DFT results

disilicon dinitride oxide [Cmc21, No. 36], C–vacancy complex (C(N)–v(O)), most favourable atomic arrangement for each defect charge by r²SCAN (remark: the supercell may bias an open shell's anisotropy; not checked against measurements) -> slope of the formation energy with tensile biaxial strain in the (001) plane (charge 0) 161 meV/%, slope of the formation energy with tensile strain under uniaxial stress along [100] (charge 0) 144 meV/%
cubic yttrium oxide, Ca–F complex (Ca(Y)–F(O)), most favourable atomic arrangement for each defect charge by HSE (remark: the supercell may bias an open shell's anisotropy; not checked against measurements) -> slope of the formation energy with tensile biaxial strain in the (001) plane (charge +1, Fermi level at the valence band top, minimum over orientations) -60 meV/%, slope of the formation energy with tensile biaxial strain in the (001) plane (charge +1, Fermi level at the valence band top, maximum over orientations) -24 meV/%, slope of the formation energy with tensile strain under uniaxial stress along [110] (charge +1, Fermi level at the valence band top, minimum over orientations) -27 meV/%, slope of the formation energy with tensile strain under uniaxial stress along [110] (charge +1, Fermi level at the valence band top, maximum over orientations) -6 meV/%